Calculated properties

## interface of AlAs$_{1-x}$Sb$_{x}$ (x = 0.4375) with GaAs$_{1-x}$Sb$_{x}$ (x = 0.5625), strained to InP (001)
HSE06 + spin-orbit coupling results
band offset CBM(GaAs$_{0.4375}$Sb$_{0.5625}$) − CBM(AlAs$_{0.5625}$Sb$_{0.4375}$): -0.282 eV
band offset VBM(AlAs$_{0.5625}$Sb$_{0.4375}$) − VBM(GaAs$_{0.4375}$Sb$_{0.5625}$): -0.578 eV
calculated bandgap of AlAs$_{0.5625}$Sb$_{0.4375}$: 1.553 eV
calculated bandgap of GaAs$_{0.4375}$Sb$_{0.5625}$: 0.693 eV